{"formula": "SrGaAl", "sg": "#187", "xc": "r²SCAN", "average QTAIM charge of Sr [e]": 1.37, "average QTAIM charge of Ga [e]": -1.98, "average QTAIM charge of Al [e]": 0.61}